DFT results

With ωB97M-V/SMD//B3LYP-D4, we obtain for the intermediate in the aqueous cleavage of the W-N bond of WO2(OH)-NHWO2OH (a cluster model of the oxidised surface of a nitride of W) by HF with H3O⁺ (3 further explicit waters, etchant at 1 mol/L, its parts already together, a path on which the metal first binds the new group; at this point: with the bond whole and a new group other than water on the metal) a W-N Wiberg bond order (bond to the leaving group) of 0.51, an intrinsic atomic orbital charge on the central W of 2.09 e, an intrinsic atomic orbital charge on the leaving N of -0.93 e and a W-F Wiberg bond order (new bond) of 0.63.